- Al5Mo7N14 (Cmcm): r2SCAN calculated density 6.68 g/cm3, cohesive energy of the solid 5.73 eV/atom, D(EF) 0.143 per eV per atom
- Nb2Mo3O14 (niobium molybdenum oxide) (Imm2, orthorhombic): r2SCAN+rVV10 calculated density 4.61 g/cm3, ΔE vs. competing phases 34 meV atom⁻¹, cohesive energy of the solid 6.13 eV/atom
- PbSn(PO4)2 (P21/c): r2SCAN+rVV10 calculated density 5.50 g/cm3, ΔE vs. competing phases -21 meV atom⁻¹, cohesive energy of the solid 5.27 eV/atom
- monazite-type BiPO4 (P21/c): r2SCAN calculated density 6.79 g/cm3, ΔE vs. competing phases -88 meV atom⁻¹, cohesive energy of the solid 4.93 eV/atom [measured: BiPO4 (P21/m): density 6.323 g/cm³]
- RhPd3Si2 (rhodium palladium silicide) (P-62m, hexagonal): r2SCAN calculated density 9.45 g/cm3, ΔE vs. competing phases 26 meV atom⁻¹, cohesive energy of the solid 5.21 eV/atom, D(EF) 0.39 per eV per atom
- Ti2Pt3AlGe3 (titanium platinum aluminum germanide) (P3m1, trigonal): r2SCAN calculated density 9.78 g/cm3, ΔE vs. competing phases 46 meV atom⁻¹, cohesive energy of the solid 5.48 eV/atom, D(EF) 0.23 per eV per atom
- Fe5Co9NiSi5 (Pmn21): r2SCAN calculated density 7.62 g/cm3, ΔE vs. competing phases 26 meV atom⁻¹, cohesive energy of the solid 5.08 eV/atom, D(EF) 0.43 per eV per atom
- CoAlO3 (cobalt aluminum oxide) (P21/c, monoclinic): r2SCAN calculated density 5.25 g/cm3, cohesive energy of the solid 5.67 eV/atom